tetragonal ordered Rb1.5K0.5O (P-4m2) by PBE0-1/3 -> calculated band gap Eg 4.11 eV
tetragonal Al4As2NP (I-4) by GW (G₀W₀@HSE06) -> calculated band gap Eg 1.97 eV
monoclinic ordered Sr0.5Ca0.5I2 (P2/m), (100) biaxial strain, ε = -2% by HSE06+D3 -> calculated band gap Eg 4.70 eV
rhombohedral ditin trioxide (R-3), (0001) biaxial strain, ε = +2.4% by HSE -> calculated band gap Eg 3.11 eV
hexagonal LaSiZn (P63/mmc) by HISS -> calculated band gap Eg 0.00 eV
tetragonal BaGa3Zn (I-4m2) by vdW-DF2 -> calculated band gap Eg 0.00 eV
tetragonal Mg2ScSn (P4/mmm), under 2 GPa pressure by r²SCAN -> calculated band gap Eg 0.00 eV
rhombohedral F3Li3MoSe3 (R3) by HSE -> calculated band gap Eg 0.43 eV